Computed values

According to r2SCAN, Lu substituting for Mg in MgCu2SiS4 [Pmn21] (1 in 4) has a net spin magnetic moment per cell of 0.996 μB and a highest spin moment of any atom of 0.254 μB.